Calculated properties

scalar-relativistic CCSD(T) gives an isolated neutral Nb–Re atom pair (lowest electronic state found, head-on collision, by centre-of-mass energy) (remark: not checked against measurements; lacks spin-orbit coupling, which matters here) a minimum approach distance at an energy of 1 eV of 1.627 Å.
optB88-vdW//rev-vdW-DF2 predicts that adsorbed cyclo-C(CHCH2)CHCHCHCH on the (111) surface of rhodium (remark: the same calculation in rev-vdW-DF2 missed its lab check) has an E_f (vs. CH4(g), H2(g)) of 5.14 eV.
r²SCAN gives an O atom (bonded to 2 In and 1 Ga at 1.83 to 2.12 Å) in amorphous oxide with a metal composition of In:Ga:Zn = 3:1:1 (defect-free, quenched sample 3) (remark: such values missed their lab check; a learned potential made the glass) a C_Q(¹⁷O) of 4.47 MHz and an asymmetry parameter η of the electric field gradient tensor of 0.03.
rev-vdW-DF2 gives an acetylacetonate (acac) adlayer on Ru(10-11) (1.59 nm² cell, acac: acetylacetonate) a work function at a coverage of 2.5 per nm² of 3.64 eV, a mean Bader charge per adsorbate at 2.5 per nm² of -1.03 e, a work function at a coverage of 3.2 per nm² of 3.19 eV, a mean Bader charge per adsorbate at 3.2 per nm² of -0.84 e, a work function at a coverage of 3.8 per nm² of 2.92 eV and a mean Bader charge per adsorbate at 3.8 per nm² of -0.77 e.
RPBE on r2SCAN geometries gives glide by [001] on the (110) slip plane of cubic RuAl (ruthenium aluminide) (Pm-3m, cubic) (under 3% tensile strain along the plane's normal, counting the work against that constant stress) (remark: not checked against measurements) a γ_usf with in-plane atomic positions held fixed and relaxation along the plane normal of 730 mJ/m².
scalar-relativistic CCSD(T) predicts that an isolated neutral Be–Na atom pair (lowest electronic state found, relative to the separate atoms) (remark: not checked against measurements) has a two-body interaction energy at 0.6 Å separation of 92.01 eV, a two-body interaction energy at 0.7 Å separation of 54.98 eV, a two-body interaction energy at 0.8 Å separation of 34.35 eV, a two-body interaction energy at 0.9 Å separation of 22.65 eV, a two-body interaction energy at 1 Å separation of 15.80 eV and a two-body interaction energy at 1.1 Å separation of 11.62 eV.
HSE06 on r2SCAN geometries gives an In atom (bonded to 5 O; 3.87 Å from the defect) at an O vacancy (charge 0; the missing O was bonded to 3 In; nearest metals In at 1.8 Å, In at 2.3 Å, In at 2.3 Å, Ga at 3.6 Å and Zn at 3.6 Å) in InGaZnO4 (amorphous, low density, 5.53 g/cm³) (remark: such values missed their lab check, which had only other elements; a learned potential made the glass) a ¹¹⁵In quadrupole coupling C_Q (eQV_zz/h) of -184 MHz.
PBEsol (partly with r2SCAN force constants) + T-matrix and Boltzmann transport predicts that a H substitutional on As in InAs (indium(III) arsenide) (charge +2, H relaxed off the site, like an interstitial beside a vacancy, no free-carrier scattering, 1e20 defects/cm³) (remark: the same calculation in r2SCAN missed its lab check on dopants that give free carriers; the host's gap nearly or wholly closes in this functional) has a κ_lat at 300 K with the defects modeled as pure mass disorder of 18.0 W/m·K.